First-principles data

crystal	space group	theory	remark	result
Tl3AtF2	P21/m	r2SCAN shifted to the HSE06 gap + spin-orbit coupling	-	n(589 nm) at 3° from the a axis 2.81; index of refraction for b-polarized light (589 nm) 2.86; n(589 nm) nearly ⊥ ab 3.04
ZrCo$_4$Rh	F$\bar{4}$3m, #216	r2SCAN + spin-orbit coupling	-	spin part of the magnetisation 1.08 T
Ca2Ir4CuGe3	P-4m2	DFT-r2SCAN	metallic, and in good metals electrons carry most of the heat	bulk modulus divided by modulus of rigidity 3.05; longitudinal speed of sound 4.52 km s⁻¹; transverse sound velocity 2.16 km s⁻¹; Debye-averaged speed of sound 2.43 km s⁻¹; T$_D$ 278 K; κ$_{min}$ 0.73 W m⁻¹ K⁻¹
Y$_2$NiPt$_3$Al$_4$	P$\bar{4}$m2, #115	DFT-r2SCAN	-	D(E$_F$) 0.64 per eV per atom